DFT results

ethylenediamine-promoted hydrolytic cleavage of the Si–N bond of SiF3-N(SiH3)2 (a cluster representing silicon nitride) in water, 3 additional explicit water molecules, 1 M etchant, associative mechanism / ωB97M-V/C-PCM//B3LYP-D4 (remark: this method missed its lab check; ωB97M-V's Si-N barriers are far below those from measured etch rates) / activation free energy at 25 °C (largest rise from the reactants or any earlier minimum): 48.1 kJ/mol / log10(k_Eyring/s⁻¹) per bond at 25 °C with 1 mol/L etchant: 4.4